Compound & Symmetry & System & Functional & Computed bandgap [eV] \\
\hline
MgCd2S2Te & P3m1 & - & mBEEF & 0.87 \\
Na2CdGeSeS3 & Cm & - & LDA & 1.86 \\
Pd5GaSe & P4/mmm & - & LDA & 0.00 \\
Cs4TlI4Cl & I4 & -0.8% uniaxial strain along [100] & PBEsol & 3.70 \\